surface reaction CH3CH(CH3)OH* → CH3CH(CH2)OH* + H* over Rh(111) at a Me-amd coverage of 2.5 per nm², 1.57 nm² cell, Me-amd: N,N'-dimethylacetamidinate
functional: optB88-vdW//rev-vdW-DF2
remark: the same calculation in rev-vdW-DF2 missed its lab check on clean surfaces' barriers; any barrier to entering the layer is left out
energy of the transition state relative to the gas-phase reactant: -0.10 eV

CH3CH(CH3)OH(ads) → CH3CH(CH3)O(ads) + H(ads) on acetylacetonate-covered Ru(0001) (2.5 ligands/nm²), 1.59 nm² cell, acac: acetylacetonate
functional: RPBE//rev-vdW-DF2
remark: the barrier may be too high, as the path starts above the reactants' lowest state; any barrier to entering the layer is left out
energy of the transition state relative to the gas-phase reactant: 1.28 eV

surface reaction Al(CH3)2Cl(ads) → Al(CH3)2(ads) + Cl(ads) on Al/Rh-terminated RhAl(110) with 15.8 Rh adatoms per nm², supercell area of 1.01 nm²
functional: rev-vdW-DF2
remark: this method missed its lab check on clean surfaces' barriers
energy of the transition state relative to the gas-phase reactant: -2.21 eV
energy of the transition state less that on the clean surface, both relative to the gas: -0.67 eV

HCOOH(ads) → HCOO(ads) + H(ads) on Mo(110) at a N(CH3)2 precoverage of 2.7 nm⁻², supercell area of 1.12 nm²
functional: RPBE//rev-vdW-DF2
remark: any barrier to entering the layer is left out
energy of the transition state relative to the gas-phase reactant: -0.06 eV